| formula | system | functional | remark | result |
|---|---|---|---|---|
| elementary step RhCl3* → RhCl2* + Cl* on B-covered Rh(111) with 23.8 preadsorbed B atoms per nm² | 1.01 nm² surface supercell | rev-vdW-DF2 | this method missed its lab check on clean surfaces' barriers; the surface itself rearranges; the layer rearranges into a lower form than its reference; an adsorbed state may be short-lived; it may split as it lands; the layer has a lower arrangement that the search missed; the saddle has no imaginary mode on a rigid slab; counts from the reactant's rearranged layer; the saddle is mainly another motion than the bond's breaking | activation barrier from the adsorbed reactant 0.02 eV |
| dissociation of adsorbed HCOOH into adsorbed HCOO and H on CH2CHCH2-precovered Mo(321) (2.7 CH2CHCH2 per nm²) | 1.11 nm² surface supercell | optB88-vdW//rev-vdW-DF2 | the same calculation in rev-vdW-DF2 missed its lab check on clean surfaces' barriers | activation barrier from the adsorbed reactant 0.29 eV; reverse activation barrier from the separately adsorbed products 1.58 eV; energy of the transition state less that on the clean surface, both relative to the gas -0.30 eV |
| cleavage of AlH2Cl* into AlH2* and Cl* on the Al/Cu-terminated (101) surface of θ-phase CuAl2 | - | RPBE//rev-vdW-DF2 | - | activation barrier from the adsorbed reactant 0.33 eV; energy of the transition state relative to the gas-phase reactant -0.71 eV |
| HCHO(ads) → CH2(ads) + O(ads) on MeCp-covered Ru(0001) (1.9 MeCp/nm²) | 1.59 nm² surface supercell | r2SCAN+rVV10//rev-vdW-DF2 | the same calculation in rev-vdW-DF2 missed its lab check on clean surfaces' barriers | activation barrier from the adsorbed reactant 0.96 eV; reverse activation barrier from the separately adsorbed products 2.04 eV |
| reaction Hf(HN(CH3)2)(N(CH3)2)2CpN* → Hf(N(CH3)2)2CpN* + HN(CH3)2* on Hf/N-terminated HfN(100) | - | r2SCAN+rVV10//rev-vdW-DF2 | the same calculation in rev-vdW-DF2 missed its lab check; the barrier may be far too high, as the path may not begin at the reactant's lowest pose | activation barrier from the adsorbed reactant 1.20 eV |
| dissociation of adsorbed CH3C(O)2CHC(CH3)O into adsorbed CH3C(O)2CHC(CH2)O and H on Ir(100) | - | RPBE//rev-vdW-DF2 | - | activation barrier from the adsorbed reactant 0.44 eV |
| CHCCHCC* → CHCC* + CHC* on Al-terminated NiAl(100) | - | optB88-vdW//rev-vdW-DF2 | the same calculation in rev-vdW-DF2 missed its lab check; the barrier may be too low, as DFT didn't follow the whole path | activation barrier from the adsorbed reactant 1.41 eV |
| Al(C2H5)3Cl* → Al(C2H5)2Cl* + C2H5* on Al-terminated Ni2Al3(10-11) | - | r2SCAN+rVV10//rev-vdW-DF2 | the same calculation in rev-vdW-DF2 missed its lab check | activation barrier from the adsorbed reactant 0.49 eV |
| Co(CO)3(NO)* → Co(CO)2(NO)* + CO* over CoSi(100) terminated by Co and Si, Cl precoverage 6.8 nm⁻² | 1.17 nm² surface supercell | RPBE//rev-vdW-DF2 | the surface itself rearranges; a bond is so stretched that an adsorbate may be little more than its pieces; the layer rearranges into a higher form than its reference, and a lower one may exist; the reactant is unbound in this method, so this means little | activation barrier from the adsorbed reactant 1.06 eV |